Calculated properties

tetragonal Ni7SbP2 (space group I4/mmm) was studied in r²SCAN, where its bulk elastic modulus equals 195 GPa. Within r²SCAN, rhombohedral Zr4IrCu3 (space group R-3m) is found to have a bulk elastic modulus of 140 GPa. Within r²SCAN, PbFCl-type LaSeF (space group P4/nmm) is found to have a bulk elastic modulus of 88 GPa. Within r²SCAN, hexagonal MnRu3 (space group P6_3/mmc) is found to have a bulk elastic modulus of 235 GPa.